At the r2SCAN meta-GGA level, Sr₄MnVO₈ (Cmmm, #65) shows a magnetization M of 0.00 μB/atom. According to MACE-MPA-0 (machine-learned potential), ScNiP (F4̄3m, #216) has a polycrystalline longitudinal sound velocity of 6.792 km/s, a polycrystalline transverse sound velocity of 3.695 km/s and a Debye characteristic temperature from elastic data of 497.4 K. At the MS2 level, Fe₃AlB (Pm3̄m, #221) (remark: doubtful) shows a V/N of 10.8 Å³/atom. According to SCAN, Al3As2Sb (P3m1) has a calculated smallest direct gap of 1.091 eV. According to PET-MAD-S 1.6 (machine-learned potential), HfTiO4 (Pmn21) has a V/N of 11.5 Å³/atom. At the DFT (PBEsol) level, anti-Ruddlesden-Popper Sr4Sb2O (I4/mmm) (remark: without LO-TO splitting) shows an ω_max(Γ) of 302 cm^-1. At the rev-vdW-DF2 level, MoSSe (P63mc) (+0.8% biaxial strain in the (0001) plane) shows a wavenumber of the lowest-lying optical phonon at the Brillouin zone centre (negative if imaginary) of 27.94 cm^-1. According to HSE06 hybrid DFT, rock-salt lithium hydride has a calculated smallest direct gap of 3.976 eV. According to DFT (PBEsol), silver orthovanadate (C2/c, #15) has a wavenumber of the lowest-lying optical phonon at the Brillouin zone centre (negative if imaginary) of 40.94 cm^-1. At the PET-OMat-S (machine-learned potential) level, W₃TaSi₈ (Immm, #71) shows a wavenumber of the lowest-lying optical phonon at the Brillouin zone centre (negative if imaginary) of 142.6 cm^-1. According to PBE0, 1T-hafnium disulfide (P3̄m1, #164) (under +1.12% shear between [11̄00] and [0001]) has a calculated band gap of 2.48 eV. As measured, unstrained HfS2 (P-3m1) has a band gap of 1.96 eV. According to PET-OMAD-S+D3(BJ) (machine-learned potential), SnGeSb₄Te₈ (Cm, #8) has a V/N of 28.9 Å³/atom. At the DFT (PBEsol) level, HgBe₃S₂Se₂ (Pmm2, #25) (+1% biaxial strain parallel to (010)) (remark: doubtful) shows a hole conductivity effective mass (directional harmonic mean) of 0.639 m_0. According to MEAM (force field), Co₆Pd (P3̄m1, #164) (-0.75% biaxial strain parallel to (0001)) has a ΔE vs. the undeformed cell of 1.589 meV per atom and an average in-plane stress (tensile positive) of -2.947 GPa. At the DFT (PBE) level, BaPd2As2 (P4/mmm) shows a ΔHf of -0.77 eV atom⁻¹. According to MACE-MPA-0 (machine-learned potential), Sr₂ZrTiO₆ (P4/mmm, #123) has a V/N of 13.6 Å³/atom.